At the r²SCAN+rVV10 level, the reaction La-O + CH3OH → La-OCH3 + H-O of one molecule with one La-O bond in amorphous LaAlO3 (at one 2.33 Å bond picked as typical, with the attacked La bonded to 7 O, and the leaving O to 1 Al and 2 La at angles of 98° and 131° to the bond) (remark: a learned potential made the glass; other bonds change too; includes a lasting rearrangement of the glass) shows a ZPE correction to the energy of the reactant complex (relative to the isolated molecule and pristine glass) of 0.08 eV.

According to r²SCAN+rVV10, the reaction Si-Si + NH3 → Si-NH2 + H-Si of one molecule with one Si-Si bond in Si-rich a-SiN:H with 13 at.% H (Si52N56H16 model) (for cleavage of one 2.6 Å bond chosen for its low TS energy, with attack on Si bound to 2 N and 2 Si, the leaving-group Si joined to 1 N and 3 Si at 109°, 112° and 126° to the cleaved bond) (remark: the glass is a bond-switching model) has a ZPE correction to the energy of the reactant complex (relative to the isolated molecule and pristine glass) of 0.12 eV and a ΔE_ZPE for the reaction (starting from the free gas and the empty glass) of 0.04 eV.